DFT results

Compound & System & Method & Length of the O–H bond to the most positive H atom [Å] & Zero-point vibrational energy [kJ mol⁻¹] & CN_Hf \\
\hline
aqueous [Hf(C4H3O5)(OH)3]²⁻ & distorted octahedral, singlet, ligand bound by 1 alcohol O and 2 carboxyl O; ligand, in any protonation state: L-malate & B3LYP-D4/C-PCM with no outer waters & 0.967 & 291.7 & 6 \\